DFT results

[r2SCAN+rVV10] monoclinic SnHfF6 (P2/c): computed lowest direct energy gap with spin–orbit effects = 4.37 eV